DFT results

r2SCAN molecular dynamics predicts that the recoil ejection of SO2 from the surface of oxygen-modified monolayer MoS₂ with 11.5 O per nm² (surface-normal impulse toward the vacuum on all of SO₂, linked to the slab by 2 S–O bonds, its S located 3.55 Å below the uppermost atom, 1.40 nm² cell at 0 K) (remark: not checked against measurements) has an estimated outward kinetic energy of the ejected SO₃ after a recoil of 2.898 eV of 0.18 eV, an estimated outward kinetic energy of the ejected SO₃ after a recoil of 4.094 eV of 1.24 eV and an estimated outward kinetic energy of the ejected SO₃ after a recoil of 6.824 eV of 3.75 eV.